Simulation summary

Crystal  System  Functional  Remark  Binding energy (positive if bound) relative to interstitial H 5.1 Å into the GaN (Fermi level at the CBM of GaN) [eV]
a Ga vacancy with added H near the interface of Al2SiO5 on GaN(0001)  3.5 Å into the GaN from interface 1, the Ga face, (0001), of GaN against Al2SiO5  r²SCAN  one site in one model; not checked against measurements  4.10
Si on Ga's site with added H near the interface of Al2O3 on GaN(0001)  0.9 Å into the GaN from interface 1, the Ga face, (0001), of GaN against Al2O3  HSE  one site in one model; not checked against measurements  1.26